formula & space group & case & theory & result \\
\hline
KTeO$_{3}$ & I4, tetragonal & gap: G0W0 & the Bethe-Salpeter equation (on r2SCAN's bands, from G0W0's gap) & computed first bright exciton energy (based on the G0W0 gap) 2.50 eV \\
layered hexagonal MgMoN$_{2}$ & - & - & r2SCAN & crystal density 6.38 g/cc; energy above the lowest-energy combination of other phases -217 meV per atom; cohesive energy 5.30 eV per atom \\
ordered TaGe$_{0.25}$Si$_{1.75}$ & P3$_{2}$12, trigonal & - & r2SCAN & average volume per atom 14.6 Å3/atom \\
Mg$_{8}$CuAg$_{7}$Sb$_{8}$ & C2, monoclinic & - & r2SCAN+rVV10 & shear modulus of elasticity 19 GPa; modulus of elasticity 52 GPa \\
half-Heusler TaCoSn & - & - & r2SCAN & crystal density 11.48 g/cc; energy above the lowest-energy combination of other phases -110 meV per atom; cohesive energy 5.56 eV per atom \\
BeAl2SiN4 & I-4 & - & G₀W₀@r2SCAN & computed minimum direct band gap (G0W0+SOC) 5.54 eV; lowest direct bandgap relative to the fundamental bandgap (one-shot GW with spin-orbit interaction) 0.00 eV \\
NaSiN & R3m, rhombohedral & - & HSE06+D3 & average volume per atom 12.0 Å3/atom \\
Mn6TeO12 & R-3 & - & HSE06 & computed min. direct gap 3.34 eV; crystal density 5.39 g/cc; energy above the lowest-energy combination of other phases 27 meV per atom \\
ZnBe31O32 & P-43m & (110) surface & r2SCAN & γ$_{surf}$ 1.58 J/m² \\
pyrochlore Sc2Si2O7 & Fd-3m & (110) surface & r2SCAN & VBM depth below vacuum 6.39 eV \\
Ag2Ti2VO6(PO4) & Pna21 & - & HSE06 & computed energy gap 3.48 eV \\
Ta$_{2}$VWRe$_{4}$ & R$\bar{3}$m, rhombohedral & - & r2SCAN & computed energy gap 0.00 eV \\